When Cr2 Cu3 F17 (P-1) is calculated with r2SCAN+U+rVV10, the bulk modulus is 30 GPa.
When Mn1 Nb1 S2 (R3m) is calculated with r²SCAN, the bulk modulus is 113 GPa.
When Co1 Mn1 Ru4 Sn2 (P4/mmm) is calculated with r²SCAN, the bulk modulus is 206 GPa.
We ran r2SCAN+rVV10 on As1 La1 Se1 (Pnma) and found that its bulk modulus is 72 GPa.
We ran r²SCAN on Li1 Mn2 Pt2 Rh1 (P4/mmm) and found that its bulk modulus is 125 GPa.
When Cu1 Ni4 (R-3m) is calculated with GGA-PBEsol, the bulk modulus is 217 GPa.
We ran r²SCAN on As4 Ga2 Ge1 Zn1 (I-42m) and found that its bulk modulus is 71 GPa.
When Co1 Cu1 Se2 (P-42m) is calculated with r²SCAN, the bulk modulus is 39 GPa.
When SbO(AsO4) (C2/c) is calculated with r2SCAN+rVV10, the bulk modulus is 86 GPa.
We ran r²SCAN on Hf2Zn (I4/mmm) and found that its bulk modulus is 118 GPa.
We ran r2SCAN+U+rVV10 on Fe3(PO4)(OH)6·3H2O (C2) and found that its bulk modulus is 71 GPa.
We ran r²SCAN on Ag1 C12 Ca8 Fe8 La12 Sb7 (Fm-3m) and found that its bulk modulus is 64 GPa.
We ran GGA-PBEsol on Mn3 Sn1 Ti1 V1 (P3m1) and found that its bulk modulus is 200 GPa.
We ran r2SCAN+U on Ca1 Fe8 In4 O24 V2 (C2) and found that its bulk modulus is 101 GPa.
We ran r²SCAN on K1 Ni1 O2 (C2/m) and found that its bulk modulus is 112 GPa.
We ran r2SCAN+rVV10 on wurtzite SiC and found that its bulk modulus is 230 GPa. Experiment gives SiC (3C, F-43m) a bulk modulus of 227 GPa (Raman).
We ran r2SCAN+rVV10 on Sc2Te3 (Fddd) and found that its bulk modulus is 42 GPa.
We ran r²SCAN on N2 Ti1 V1 (I4$_1$/amd) and found that its bulk modulus is 278 GPa.
When Mn1 Rh2 Si1 (Fm-3m) is calculated with r²SCAN, the bulk modulus is 229 GPa.
When Al2 Ca1 Pt1 (Cmcm) is calculated with r²SCAN, the bulk modulus is 68 GPa.
When Pt1 Sb4 Si4 Te11 (P1) is calculated with r2SCAN+rVV10, the bulk modulus is 25 GPa.
We ran r²SCAN on B2 Mo1 O6 (Cm) and found that its bulk modulus is 50 GPa.
When Mo5 O24 Ti3 Y2 (P1) is calculated with r2SCAN+rVV10, the bulk modulus is 62 GPa.
We ran r²SCAN on Cr3 Fe3 P1 Si2 (P-62m) and found that its bulk modulus is 157 GPa.